formula & space group & system & method & remark & result \\
\hline
zinc-blende SiGe & F-43m & interstitial Zn, an ordered alloy, charge +1, spin 1/2, about Td symmetry, nucleus: Ge with 4 Si at 2.40 Å, 4.81 Å from the atom with the most spin, mean of 4 alike & r²SCAN on HSE06 geometries & - & Voronoi spin population of the atom 0.000 electrons \\
IrSi & Pnma, #62 & Mo dopant on a Si site & RPBE on r²SCAN geometries & not checked against measurements & defect formation energy of dissolved Mo, chemical potentials fixed by bulk Mo and bulk Si 2.31 eV \\
reaction Ru(chd)(CO)3* → Ru(chd)(CO)2* + CO* on Ru(0001) precovered with 7.5 CO per nm² & - & 1.59 nm² cell, chd: 1,3-cyclohexadiene & optB88-vdW//rev-vdW-DF2 & the same calculation in rev-vdW-DF2 missed its lab check on clean surfaces' barriers & transition-state energy relative to the adsorbed reactant 0.18 eV; saddle-point energy with respect to the gaseous reactant -2.86 eV; transition-state energy relative to that on the clean surface, both referenced to the gas phase 0.48 eV \\
amorphous Ga-Zn oxide (Ga:Zn = 1:1) & - & O atom (bonded to 2 Ga and 1 Zn; 1.75 Å from the defect) at interstitial H (charge +1; as a hydroxyl; nearest metals Ga at 2.4 Å, Zn at 2.4 Å, Ga at 2.7 Å, Ga at 2.7 Å and Zn at 2.9 Å) & HSE06 on r²SCAN geometries & such values missed their lab check; a learned potential made the glass; includes a lasting rearrangement of the glass & ¹⁷O quadrupole coupling constant (C_Q) -4.29 MHz \\
amorphous In-Ga-O with In:Ga = 1:5 & - & O atom (neighbours Ga at 1.88 Å (which has 5 O), Ga at 1.96 Å (5 O), In at 2.19 Å (6 O), In at 2.33 Å (6 O)), quenched structure 4, no defects, broadening of 1 eV, energy axis shifted so the ZnO peak matches experiment & r²SCAN with a full core hole & such values missed their lab check; a learned potential made the glass & oxygen K-edge photoabsorption onset (defined by σ reaching 0.25 Mb) 532.72 eV; absorption-weighted mean photon energy ⟨E⟩ at the O K edge from 528 to 548 eV 538.89 eV; photon energy of the 1st of 3 absorption maxima at the oxygen K edge 534.2 eV; O K-edge XAS peak position (peak 2 of 3) 537.0 eV; energy of the 3rd of 3 absorption maxima at the oxygen K edge 539.3 eV \\
amorphous InGaZnO4 (cooled at 3 K/ps) & - & O atom (bonded to 1 In, 1 Ga and 2 Zn at 1.86 to 2.18 Å), defect-free, quenched sample 6 & DFT (r2SCAN) & such values missed their lab check; a learned potential made the glass; the sign means little, as η is near 1 & ¹⁷O quadrupole coupling constant (C_Q) -3.44 MHz; EFG asymmetry parameter η 0.94 \\
ordered Hf₀.₅Zr₀.₅O₂ & Pc, #7 & N dopant on an O site adjacent to a La dopant on a Hf site, polar orthorhombic phase, Hf and Zr in alternate (001) planes, charge +1, spin 1/2, on the O site with 2 Hf and 2 Zr at a mean 2.19 Å, about C1 symmetry, nucleus: O with 2 Hf at 2.03 to 2.21 Å and 1 Zr at 2.13 Å, 2.64 Å from the atom with the most spin & hybrid DFT (HSE06) & this charge is never the stable one & ¹⁷O principal hyperfine coupling constant (smallest in magnitude) -1.38 MHz; ¹⁷O HFC principal value Aii (second largest in magnitude) -1.60 MHz; largest-magnitude principal value of the ¹⁷O hyperfine tensor -15.1 MHz; core spin-polarisation contribution to A_iso(¹⁷O) 3.53 MHz \\
adsorbed MoO₂Cl₂ on Si(111):OH with every surface Si site bearing one OH & - & coverage 0.87 per nm², reacted: split into MoOCl2 (on O) and O (on Si), 1 Mo-O bond opened & HSE06-D3//r²SCAN+rVV10 & not checked against measurements; an idealized termination; other products may be lower & reactive adsorption energy from the gas (negative if exothermic) -2.15 eV \\
amorphous In-Ga-Zn oxide (In:Ga:Zn = 1:3:6) & - & In atom (bonded to 6 O; 3.83 Å from the defect) at an O vacancy (charge +2; the missing O was bonded to 1 Ga and 2 Zn; nearest metals Zn at 2.3 Å, Zn at 2.4 Å, Ga at 2.5 Å, Zn at 2.9 Å and Ga at 3.0 Å) & DFT (r2SCAN) & not checked against measurements; a learned potential made the glass; without the cell's charged background, about 0.2 eV higher per unit of positive charge; with the core hole its sign may differ & In 1s XPS binding energy shift (initial-state approximation) referenced to the mean of all In sites in the defect-free film 0.22 eV; initial-state contribution to the In 1s binding energy shift, referenced to the same atom with no defect present 0.24 eV \\
amorphous In-Zn-O with In:Zn = 1:3 & - & Zn atom (bonded to 4 O and 1 H; to 4 O without the defect; 1.87 Å from the defect) at an O vacancy holding one H (charge -1; as H on metal; the missing O was bonded to 2 In and 1 Zn; nearest metals Zn at 1.9 Å, In at 2.1 Å, In at 2.2 Å, Zn at 2.6 Å and Zn at 2.9 Å) & DFT (r2SCAN) & not checked against measurements; a learned potential made the glass; it may ionize in a larger cell; metals trap two of the electrons, and in HSE06 such forms are almost never as stable as charge +1; without the cell's charged background, about 0.2 eV higher per unit of positive charge; with the core hole its sign may differ & Zn 1s XPS binding energy shift (initial-state approximation) referenced to the mean of all Zn sites in the defect-free film -0.01 eV; initial-state contribution to the Zn 1s binding energy shift, referenced to the same atom with no defect present -0.08 eV \\
amorphous In-Ga-Zn-O (In:Ga:Zn = 5:1:6) & - & In atom (with a share of the trapped electrons; neighbours O at 2.18, 2.18, 2.20, 2.20 and 2.47 Å; nearest metal In at 2.89 Å; 1.91 Å from the defect) at an O vacancy (charge 0; the missing O was bonded to 2 In and 2 Zn; nearest metals In at 1.6 Å, In at 1.9 Å, Zn at 2.3 Å, Zn at 2.7 Å and Zn at 2.9 Å) & HSE06 on r²SCAN geometries & such values missed their lab check, which had only other elements; a learned potential made the glass & quadrupole coupling constant C_Q of ¹¹⁵In 136 MHz; EFG asymmetry parameter η 0.61 \\
the gas-phase oxidative addition CoCp(CO) + HBr → CoHCpBr(CO) & - & - & PBE0-D3(BJ)//ωB97X-D3(BJ) & the same calculation in ωB97M-V missed its lab check on transition metals' reaction enthalpies; a species has a lower, rearranged form & ΔH_rxn at 298 K -66.6 kJ mol⁻¹ \\
a-Al₂O₃ between two W(110) contacts (6.2 extra O/nm²) & - & O atom (bonded to 4 Al at 1.83 to 2.09 Å; 4.0 Å from the defect's centre; 3.8 Å into the amorphous Al2O3 from the electrode's outer plane) at an O vacancy (3.8 Å into the amorphous Al2O3 from the electrode's outer plane) in a stack & r²SCAN ΔSCF & atoms' shifts narrowly missed their lab check; one small model of the interface; the stack has a lower, rebuilt form; includes a wider rearrangement of the stack; a lower structure may be missing; the shift's zero is unsure by a few tenths of an eV & ΔEB(O 1s) relative to the mean EB 3 to 5.5 Å from the metal in amorphous Al₂O₃ without the defect 0.54 eV \\
initially bare GaAs(110), after adsorbing 4.4 H per nm² & - & removal of one surface atom as AsH3(g), 1.35 nm² cell & r²SCAN+rVV10 & not checked against measurements; an upper bound & minimum removal energy over the sites sampled, any ligands coming from the surface 2.85 eV \\
α-quartz GeO₂ & P3₁21, #152 & Si dopant on a Ge site adjacent to a Hf dopant on a Ge site, charge +1, spin 1/2, about C1 symmetry, nucleus: Si with 4 O at 1.59 to 1.69 Å, part of the defect, 1.69 Å from the atom with the most spin & DD-PBE0 on HSE06 geometries & HSE06, which gave the structure, may spread the hole too far; the isotropic part lacks core polarization & Si-29 contact hyperfine constant 31.3 MHz; anisotropic HF interaction constant b for ²⁹Si (defined by A∥ = a + 2b) 0.99 MHz \\
pristine Cu(110) & - & ordered monolayer of the thiol C12H26S (R-SH → RS* + ½ H2, R = dodecyl), 3.72 molecules per square nanometre, with 1 in the computational cell & rev-vdW-DF2 & this kind of calculation missed its lab check; without the metal adatoms that real thiolates bind; such tilts were far too large & tail-group tilt (from surface normal) 50 ° \\
clean GaN(10-10) & - & band of the symmetric C-H stretch of CH3 bonded to N (8 modes per cell) at the reacting site after the step Hf(NMe2)4 → Hf(NMe2)3* + NMe2*, cell area 1.0 nm² & DFT (PBEsol) & the product may have lower forms & average interatomic distance in the bonds that stretch 1.110 angstrom \\
reaction HfH(cyclo[CCHCHCHCH])(NH)Cl* → HfH(cyclo[CCHCHCHCH])Cl* + NH* on Hf/N-terminated HfN(100) & - & - & RPBE//rev-vdW-DF2 & this method puts whole depositions too far uphill & energy of reaction with all species adsorbed separately 0.80 eV \\
RhAl & Pm-3m & Sc migration by the vacancy mechanism, on Rh's site, paired with a vacancy of Rh & DFT (r2SCAN) & - & Bader charge on Sc in the most stable configuration 1.36 e; Sc magnetic moment in the lowest-energy configuration 0 μB; relaxation volume in the lowest-energy state 5.1 Å3; shortest Sc-Al distance in the lowest-energy state 2.71 angstrom; shortest Sc-Rh distance in the lowest-energy state 2.91 angstrom \\
adsorbed Cl₂ on the hydroxylated (001) surface of monoclinic HfO₂, with 7.6 bridging OH groups per nm² & - & not dissociated, surface concentration 0.95E14 cm-2 & ωB97M-V//r²SCAN+rVV10 & not checked against measurements & E_ads (negative for stable adsorption) -0.36 eV \\
amorphous Al2O3 on β-Ga2O3(-201) & - & Al atom (bonded to 2 F at 1.78 to 1.92 Å and 3 O at 1.78 to 1.83 Å; bonded to the added F; 0.6 Å into the amorphous Al2O3 from the interface) at an O vacancy with added 2 F (charge 0; 0.9 Å into the amorphous Al2O3 from the interface) in a stack & HSE06 ΔSCF & atoms' shifts narrowly missed their lab check; one small model of the interface; the glass has partly ordered; the frozen core made Al's shifts 12% off in test molecules & defect-induced shift in the Al 2p binding energy of the same atom 0.47 eV \\
ligand loss on Ir(100) (Ir(acac)3* → Ir(acac)2* + acac*) & - & acac: acetylacetonate & harmonic transition-state theory on RPBE//rev-vdW-DF2 & DFT didn't follow the whole path; the reactant is unbound in this method, so this means little & log10(kf/s⁻¹) at 200 °C -6.3; log10(kf/s⁻¹) at 300 °C -3.0; log10(kf/s⁻¹) at 400 °C -0.6 \\
adsorbed CH₃CH(CH₃)CH₃ on θ-CuAl₂(101) with mixed Al/Cu termination & - & - & detailed balance with unit sticking on rev-vdW-DF2 & this method missed its lab check on binding energies & base-10 logarithm of the desorption rate constant in s⁻¹ at 200 °C 11.9; base-10 logarithm of the desorption rate constant in s⁻¹ at 300 °C 12.4; base-10 logarithm of the desorption rate constant in s⁻¹ at 400 °C 12.7 \\
Pca2₁ Hf₀.₅Zr₀.₅O₂ with Mg on 6.25% and W on 6.25% of the cation sites & - & σ = 0, Hf₁₄Zr₁₄Mg₂W₂O₆₄ SQS (one configuration), homogeneous P reversal through P4_2/nmc & DFT (r2SCAN) & the same calculation in r2SCAN+rVV10 missed its lab check; the tetragonal structure is distorted; real films switch at far lower fields & theoretical intrinsic coercivity from the steepest slope of the polarization-reversal path, forward 10.1 MV/cm; theoretical intrinsic coercivity from the steepest slope of the polarization-reversal path, backward 10.1 MV/cm \\